Q: What does r2SCAN give for a NbC/H-terminated diamond(001) stack?
A: The interface energy is 1.58 J/m^2.

Q: What does r2SCAN give for a film of crystalline W3Be on amorphous ZrO2, with 2 O/nm² at the interface (remark: a learned potential made the glass; this method failed its lab check)?
A: The WF_eff is 4.147 eV.

Q: What does r2SCAN+rVV10 give for the CuAu(101)/IrO2(101) interface?
A: The work of separation (WoS) is 1.80 J/m^2, the adhesion work (no more than twice the surface energy of the metal) is 1.80 J/m^2, the Young's contact angle is 74 deg and the interlayer distance at the interface is 1.69 angstrom.

Q: What does r2SCAN give for a Gd/AlGaN2(10-10) stack?
A: The interface energy is -1.79 J/m^2.